DFT-PBEsol run on Cu4 Ni3 Rh1 in I4/mmm finished: density = 9.808 g/cm³, mean distance to the nearest neighbour = 2.486 Å, lattice constant a = 3.537 Å, lattice constant c = 14.43 Å, mean distance from the Ni site to its 12 nearest neighbours = 2.508 Å
DFT (r2SCAN) run on Sb4Al3PAs6 in R3m finished: density = 4.122 g/cm³, mean distance to the nearest neighbour = 2.533 Å, lattice constant a = 3.947 Å, lattice constant c = 93.95 Å, mean distance from the Sb site to its 4 nearest neighbours = 3.012 Å
DFT-PBEsol run on Co1 Mn1 Si2 Ti1 in I-4m2 finished: density = 5.601 g/cm³, mean distance to the nearest neighbour = 2.364 Å, lattice constant a = 3.592 Å, lattice constant c = 10.02 Å, mean distance from the Ti site to its 16 nearest neighbours = 2.931 Å
r2SCAN+D3(BJ) run on Nb1 Se8 Sn2 Zr1 in Pm finished: density = 5.668 g/cm³, mean distance to the nearest neighbour = 2.637 Å, lattice constant a = 6.719 Å, lattice constant b = 3.736 Å, lattice constant c = 12.29 Å, β of the conventional cell = 90.11 °
DFT (r2SCAN) run on Al4 Co2 Cu1 Ni1 in R-3m finished: density = 6.142 g/cm³, mean distance to the nearest neighbour = 2.456 Å, lattice constant a = 4.048 Å, lattice constant c = 19.89 Å, mean distance from the Ni site to its 8 nearest neighbours = 2.474 Å
DFT-PBEsol run on Cr1 Fe5 Zn2 in I4/mmm (remark: doubtful) finished: density = 8.619 g/cm³, mean distance to the nearest neighbour = 2.449 Å, lattice constant a = 3.552 Å, lattice constant c = 14.11 Å, mean distance from the Zn site to its 12 nearest neighbours = 2.557 Å
DFT-PBEsol run on Ni finished: density = 9.359 g/cm³, mean distance to the nearest neighbour = 2.451 Å, lattice constant a = 3.467 Å, mean distance from the Ni site to its 12 nearest neighbours = 2.451 Å; vs lab value: density 8.9 g/cm³ (cubic, 293 K), a = 3.52 Å (cubic, 300 K)
DFT-PBEsol run on In3 Te4 in C2/m finished: density = 6.536 g/cm³, mean distance to the nearest neighbour = 2.938 Å, lattice constant a = 15.06 Å, lattice constant b = 4.254 Å, lattice constant c = 7.336 Å, β of the conventional cell = 112.4 °
DFT (r2SCAN) run on Ag8 Bi1 In3 in R3m finished: density = 9.595 g/cm³, mean distance to the nearest neighbour = 2.930 Å, mean distance from the Bi site to its 16 nearest neighbours = 3.322 Å
DFT (r2SCAN) run on Au2 P1 Se1 in R-3m finished: density = 11.20 g/cm³, mean distance to the nearest neighbour = 2.616 Å, lattice constant a = 3.732 Å, lattice constant c = 18.59 Å, mean distance from the P site to its 6 nearest neighbours = 2.575 Å
r2SCAN+D3(BJ) run on Nb1 S1 Se1 in Pm finished: density = 5.501 g/cm³, mean distance to the nearest neighbour = 2.500 Å, lattice constant a = 5.892 Å, lattice constant b = 3.415 Å, lattice constant c = 12.43 Å, β of the conventional cell = 100.2 °
DFT-PBEsol run on PbMgSSe in Cm finished: density = 6.186 g/cm³, mean distance to the nearest neighbour = 2.725 Å, lattice constant a = 13.21 Å, lattice constant b = 4.000 Å, lattice constant c = 7.096 Å, β of the conventional cell = 101.1 °
DFT-PBEsol run on Ir2 Ni1 Si2 in P-3m1 finished: density = 12.45 g/cm³, mean distance to the nearest neighbour = 2.380 Å, lattice constant a = 3.924 Å, lattice constant c = 4.994 Å, mean distance from the Ni site to its 6 nearest neighbours = 2.443 Å
DFT (r2SCAN) run on Al3 In2 Sb7 Tl2 in R3m finished: density = 5.603 g/cm³, mean distance to the nearest neighbour = 2.756 Å, lattice constant a = 4.542 Å, lattice constant c = 78.21 Å, mean distance from the Tl site to its 4 nearest neighbours = 2.844 Å
rVV10 run on NiNb2Se6 in C2/m finished: density = 5.896 g/cm³, mean distance to the nearest neighbour = 2.491 Å, lattice constant a = 12.68 Å, lattice constant b = 3.433 Å, lattice constant c = 10.57 Å, β of the conventional cell = 118.4 °
r2SCAN+rVV10 run on Se2 Te4 Ti3 in P-6m2 finished: density = 5.595 g/cm³, mean distance to the nearest neighbour = 2.719 Å, lattice constant a = 3.659 Å, lattice constant c = 20.78 Å, mean distance from the Ti site to its 6 nearest neighbours = 2.719 Å